Calculated properties

crystal & case & functional & remark & Ru 3d5/2 core-level binding energy relative to E$_F$ (calibrated against one experimental peak) [eV] & XPS chemical shift of Ru 3d5/2 from the substrate component [eV] \\
\hline
adsorbate-free Ru(0001) & surface Ru atom (bonded to H and 9 Ru; level with the adsorbate-free surface's top heavy atom; one of 2 alike) beside the adsorbed product of the step Me* → CH2* + H* (earlier: Me is adsorbed alone), surface coverage 0.99 nm⁻² & PBEsol ΔSCF on r²SCAN+rVV10 geometries & the product may have lower forms & 279.71 & -0.28 \\